Computed values

InGaZnO$_{4}$ (IGZO) [No. 10], defect pair of Li at the Zn position and N at the O position ($\mathrm{Li_{Zn}}$–$\mathrm{N_{O}}$), Ga and Zn ordered in rows, charge +3, spin 1/2, on the O site with 2 Ga and 2 Zn at a mean 1.99 Å, about C1 symmetry, nucleus: Zn with 4 O at 1.93 to 2.16 Å, 3.01 Å from the atom with the most spin by r2SCAN on HSE06 geometries → quadrupole coupling eQVzz/h of ⁶⁷Zn 49.2 MHz, net spin on the atom (in its Voronoi cell) 0.002 electrons
germanium-doped ZrO$_{2}$ in the polar Pca2_1 phase, Ge on 6.25% of cation sites, fully relaxed, one Zr$_{30}$Ge$_{2}$O$_{64}$ special quasirandom structure (SQS), single-domain, x_1 along the long axis and x_3 along P, with P referenced to fluorite by r2SCAN+rVV10 → clamped-ion piezoelectric constant e33 0.59 C/m², internal-strain part of the piezoelectric constant e33 -2.48 C/m², clamped-ion elastic constant C33 434 GPa
LiIr [No. 187] by r2SCAN+SOC + Boltzmann transport (remark: the same calculation in r2SCAN missed its lab check) → phonon-limited resistivity at 373 K (along a) 13.5 μΩ cm, phonon-limited resistivity at 373 K (along c) 1440 μΩ cm, phonon-limited resistivity at 373 K (averaged over directions) 20.1 μΩ cm
clean (110) facet of Mo, reaction SiH2(NEt2)2 → C8H21N2Si* + H* (by C-H scission; SiH2(NEt2)2 = bis(diethylamino)silane) at a full inhibitor layer of aniline (bound by aniline → C6H6N* + ½ H2; 2.6 per nm²), at a gas pressure of 10 Pa, in a 1.54 nm² simulation cell by transition-state theory on optB88-vdW//r2SCAN+rVV10 (remark: not checked against measurements; assumes that the H is carried off; with estimated vibrations) → log10 of the net rate per site in s⁻¹, ignoring competing reactions (150 °C) -24.9, log10 of the net rate per site in s⁻¹, ignoring competing reactions (250 °C) -20.8, log10 of the net rate per site in s⁻¹, ignoring competing reactions (350 °C) -17.9
B4 zinc oxide, Ta at the Zn position ($\mathrm{Ta_{Zn}}$), defects of charge +3 at 1 × 10²⁰ cm⁻³, no scattering by free electrons or holes by r2SCAN + T-matrix and Boltzmann transport (remark: this method missed its lab check on dopants that give free carriers; the defect's scattering is probably a little low) → lattice thermal conductivity at 300 K (perpendicular to c) 19.3 W/(m K), lattice thermal conductivity at 300 K (along c) 19.0 W/(m K)
Sc–Sr pair (neutral atoms, isolated), pair energy minus the sum of the isolated-atom energies, lowest state found by scalar-relativistic CCSD(T) (remark: not checked against measurements; less sure, as one determinant describes the pair poorly) → interaction energy (2 Å apart) 4.720 eV, interaction energy (2.2 Å apart) 2.968 eV, interaction energy (2.4 Å apart) 2.100 eV, interaction energy (2.8 Å apart) 0.714 eV
clean (110) facet of W, reaction MoCl5 → MoCl4* + Cl* at a full inhibitor layer of pentanenitrile (bound by BuCN → C5H8N* + ½ H2; 2.7 per nm²), less one molecule per cell,, at a gas pressure of 10 Pa, in a 1.48 nm² simulation cell by transition-state theory on optB88-vdW//r2SCAN+rVV10 (remark: not checked against measurements; from a constrained structure, not a true saddle; its electronic state is in doubt; other bonds change too; with estimated vibrations) → log10 of the net rate per site in s⁻¹, ignoring competing reactions (250 °C) 4.1, log10 of the net rate per site in s⁻¹, ignoring competing reactions (400 °C) 4.1, log10 of the net rate per site in s⁻¹, ignoring competing reactions (550 °C) 4.0
surface-bound Al(N(CH$_{3}$)$_{2}$)(CH$_{3}$)$_{2}$ on Al$_{3}$Ta (110), Al-terminated by rev-vdW-DF2 (remark: some starts fell apart, so it may be short-lived) → zero-point energy change on adsorption 0.05 eV, net Bader charge on the adsorbate -0.79 e, work function change on adsorption (one adsorbate per 1.4 nm²) -0.34 eV, highest harmonic wavenumber of the adsorbate 3005 cm-1
C (carbon) [No. 227], substitutional Te ($\mathrm{Te_{C}}$), 1E20 defects/cm3, defect charge -1 e, 1 unpaired e⁻, Te relaxed away from the ideal site, free-carrier scattering not included by PBEsol (partly with r2SCAN force constants) + T-matrix and Boltzmann transport (remark: the same calculation in r2SCAN missed its lab check on dopants that give free carriers; leaves out scattering by the defect's spin or reorientation; from a small supercell, whose images affect the defect strongly) → mean phonon-defect scattering rate (4 THz) 16 ns⁻¹, mean phonon-defect scattering rate (6 THz) 220 ns⁻¹, mean phonon-defect scattering rate (8 THz) 480 ns⁻¹, mean phonon-defect scattering rate (12 THz) 160 ns⁻¹, mean phonon-defect scattering rate (16 THz) 220 ns⁻¹, mean phonon-defect scattering rate (24 THz) 200 ns⁻¹
Sc-substituted wurtzite GaN (16.7% cation-site substitution), zero pressure, one Ga$_{40}$Sc$_{8}$N$_{48}$ SQS by r2SCAN (remark: not checked against measurements) → electromechanical coupling kt² 3.8 %
stepped Si(001)-(2×1) (rebonded SB steps, otherwise clean), reaction Cl* + H* → HCl(g) (recombinative desorption) at the two atoms of the upper terrace's last dimer (Si-Cl and Si-H), 4.73 nm² supercell by rev-vdW-DF2//r2SCAN+rVV10 (remark: r2SCAN+rVV10 missed its lab check on barriers; a lower path may exist; no saddle was found; other bonds change too; the steps were kept buckled, though a level form with spins is lower in some methods) → activation barrier 2.56 eV, overall barrier (largest rise from any state to a later one, desorption included) 2.56 eV
monoclinic zirconia, Sn at the Zr position ($\mathrm{Sn_{Zr}}$), defect charge q = 0, n$_{def}$ = 1 × 10^20 cm^-3, orientation-averaged by HSE06 (partly with r2SCAN force constants) + T-matrix and Boltzmann transport (remark: the same calculation in r2SCAN missed its lab check; the host's anharmonic force constants fit less well than usual) → reduction of the lattice thermal conductivity at 300 K 8.6 %, added thermal resistivity at 300 K 8.5 m K/kW
the reaction CH3CH2CHC* → CH3CHCHC* + H* on Al-terminated γ-TiAl(110) by r2SCAN+rVV10//rev-vdW-DF2 (remark: the same calculation in rev-vdW-DF2 missed its lab check; the slab's lower magnetic state isn't used) → activation barrier from the adsorbed reactant 1.11 eV
Sr-doped monoclinic ZrO$_{2}$ (P21/c) with Sr on 3.12% of cation sites and charge-compensating vacancies on 1.56% of O sites, ε$_{xx}$ = ε$_{yy}$ = +2% referred to the polar phase's (111) plane, this phase's own lowest-energy orientation, one SQS realization, Zr$_{31}$SrO$_{63}$ by r2SCAN+rVV10 (remark: not checked against measurements) → shortest edge of the pseudocubic cell 4.986 Å, middle edge of the pseudocubic cell 5.151 Å, longest edge of the pseudocubic cell 5.349 Å
diamond-cubic Ge [Fd-3m], Pt on Ge's site, net spin 0 μB at charge 0 and 1 μB at charge -1 by DD-r2SCAN (remark: the spin is unsure; the carrier changes its orbital on the way; from an extrapolated curve; such barriers missed their lab check, and real ones can be far lower) → classical capture barrier from the configuration-coordinate curves (electron capture at charge 0) 0.24 eV
OH⁻ + YO fragmentation channel in DEA to gaseous YO(OH) by r2SCAN-D4//ωB97X-D3(BJ) (remark: not checked against measurements) → thermochemical threshold energy at 0 K 2.94 eV
2H-tungsten diselenide [No. 194], Ru at the W position ($\mathrm{Ru_{W}}$) by r2SCAN+rVV10 → Bader charge of the Ru atom (defect charge +2) 0.35 e, Bader charge of the Ru atom (defect charge +1) 0.36 e, Bader charge of the Ru atom (defect charge 0) 0.33 e, Bader charge of the Ru atom (defect charge -1) 0.34 e
Hf$_{2}$Si (dihafnium silicide) [No. 140], Hf vacancy ($\mathrm{V_{Hf}}$) by LAK + defect scattering theory (remark: not checked against measurements) → residual resistivity in the dilute limit (averaged over directions) 100 μΩ cm per at.%
single H atom inserted into amorphous Ru$_{50}$Ta$_{50}$, in one cell, at the highest saddle of the easiest endless path, with nearby atoms Ru 1.74, Ta 1.88, Ta 1.90 Å away, without zero-point energy by RPBE on rescaled r2SCAN geometries (remark: the same calculation in r2SCAN missed its lab check on diffusion barriers; for H in metallic glasses such barriers are mostly above the measured ones; a learned potential made the glass) → activation energy of permeation (per atom, from H2 gas) 0.27 eV, activation energy of diffusion 0.54 eV
Ni$_{2}$Si (dinickel silicide) [No. 62], (101) surface plane, outer planes as cut: Ni/Si/Ni/Ni at depths of 0.0/0.3/0.5/0.6 Å, axes: 5.0 × 3.7 × 7.0 Å by rev-vdW-DF2 (remark: not checked against measurements) → surface energy 2.12 J/m2
monoclinic HfO2 [P21/c], interstitial W, charge +1, spin 1/2, about C1 symmetry, nucleus: O with 4 Hf at 2.13 to 2.35 Å, 2.85 Å from the atom with the most spin by HSE06 → net p spin on the atom (in its PAW sphere) 0.030 electrons
gas-phase dissociative electron attachment e⁻ + W(O)Me2 → WMe2 + O⁻ by ωB97M-V//ωB97X-D3(BJ) (remark: not checked against measurements; a ground state's spin is unsure) → thermochemical threshold energy at 0 K 6.15 eV
elementary step cyclo[CH$_{2}$CHCHCHCHCHCHCH]* → cyclo[CCHCH$_{2}$CHCHCHCHCH]* + H* on the Cu(111) surface by optB88-vdW//rev-vdW-DF2 (remark: the same calculation in rev-vdW-DF2 missed its lab check) → activation barrier from the adsorbed reactant 1.59 eV
ZB gallium arsenide, Si interstitial ($\mathrm{Si_{i}}$), q = +2, defect density 1×10²⁰ cm⁻³, RTA at 300 K, without phonon-carrier scattering by HSE06 (partly with r2SCAN force constants) + T-matrix and Boltzmann transport (remark: the same calculation in r2SCAN missed its lab check on dopants that give free carriers; the defect's scattering is probably a little low; from a small supercell, whose images affect the defect strongly) → phonon frequency (below which 50% of the heat is carried) 1.4 THz, phonon mean free path (below which 50% of the heat is carried) 390 nm
Ga$_{2}$O$_{3}$ (amorphous), O atom (neighbours Ga at 1.89 Å (which has 3 O), Ga at 1.91 Å (5 O), Ga at 2.22 Å (5 O), Ga at 2.32 Å (5 O); 3.08 Å from the defect) at an O vacancy holding one H (charge 0; as H on metal; the missing O was bonded to 3 Ga; nearest metals Ga at 1.7 Å, Ga at 1.8 Å, Ga at 2.1 Å, Ga at 3.4 Å and Ga at 3.4 Å) by HSE06 on r2SCAN geometries (remark: not checked against measurements; a learned potential made the glass; this form is never the stable one in HSE06) → isotropic ¹⁷O hyperfine coupling -36.5 MHz, principal ¹⁷O hyperfine value (smallest in size) -22.4 MHz, principal ¹⁷O hyperfine value (middle in size) -22.5 MHz, principal ¹⁷O hyperfine value (largest in size) -64.7 MHz
pristine RuAl (110) facet, O atom (bonded to H and C, and to Al of the surface; donating an H bond to O) of intact adsorbed acetylacetone (enol), coverage = 1.00/nm2 by r2SCAN ΔSCF on r2SCAN+rVV10 geometries (remark: not checked against measurements) → core-level O 1s binding-energy shift (relative to O bonded to H and C in gaseous Hacac, after adding the adsorbate-free surface's work function) -1.38 eV, initial-state part of the O 1s shift (relative to O bonded to H and C in gaseous Hacac, after adding the adsorbate-free surface's work function) 1.29 eV, final-state (screening) part of the O 1s shift (relative to O bonded to H and C in gaseous Hacac, after adding the adsorbate-free surface's work function) -2.67 eV
CHF$_{3}$/β-Si$_{3}$N$_{4}$(0001) with 6.0 NH$_{2}$ and 6.0 NH per nm², associative (non-dissociative) adsorption at 0.67 nm⁻² by r2SCAN+rVV10 (remark: not checked against measurements) → adsorption energy (negative if bound) -0.48 eV
Si dangling bond (backed by three Si) near the interface of HfO2/nitrided SiO2 on Si(001), 0.5 Å from the bottom SiO$_{2}$/Si(001) interface (interface 4), on the Si side by HSE06 (remark: one site in one model) → net spin moment (charge state +1) 0.00 μB, length of the Si atom's shortest bond, to Si (charge state +1) 2.306 Å, intrinsic atomic orbital (IAO) charge of the Si atom (charge state +1) 0.23 e
amorphous In-Zn oxide (In:Zn = 2:1), O atom (bonded to 3 In and 1 Zn; 3.87 Å from the defect) at interstitial H (charge +1; as a hydroxyl; nearest metals Zn at 2.4 Å, In at 2.7 Å, In at 2.7 Å, Zn at 2.8 Å and In at 2.9 Å) by r2SCAN (remark: such values missed their lab check; a learned potential made the glass; includes a lasting rearrangement of the glass) → quadrupole coupling C_Q of ¹⁷O 2.63 MHz, field-gradient asymmetry η 0.75
HfCp2Cl2 adsorbed on bare θ-TaN(0001), ending in Ta, coverage 1.12 per nm², reacted: split into HfC10H10Cl (on Ta) and Cl (on Ta), 1 Hf-Cl bond opened by vdW-DF2 (remark: the same calculation in r2SCAN+rVV10 missed its lab check; the surface is metastable, as it has a lower form; other products may be lower) → reactive adsorption energy from the gas (negative if exothermic) -1.97 eV
amorphous phase of HfSiO$_{4}$, reaction Si-O + H2O → Si-OH + H-O of one molecule with one Si-O bond, one site picked for a low-lying product, d(Si–O) = 1.68 Å, ∠Si–O–Si = 130°, attacked Si bound to 4 O, leaving O to 2 Si by r2SCAN+rVV10 (remark: barely checked against measurements; a learned potential made the glass; other bonds change too; probably about 0.2 eV too low, to judge by coupled cluster on molecules; the search is unsure in glasses with a metal) → transition-state energy (relative to the free gas and the empty glass) 1.88 eV
perovskite CaTiO3 with 1 Ti vacancy and 2 O vacancies in 8 formula units, lowest arrangement found, stress-free, space group P1, pseudocubic axes a ≤ b ≤ c, single domain at 0 K and fixed strain by r2SCAN+rVV10 with PBEsol's Born charges and ε∞ (remark: this method missed its lab check; the cell is polar, so this may be a frozen ferroelectric's response; r2SCAN+rVV10 overestimates undoped CaTiO3's permittivity) → lowest principal static permittivity 62.4, middle principal static permittivity 69.7, highest principal static permittivity 101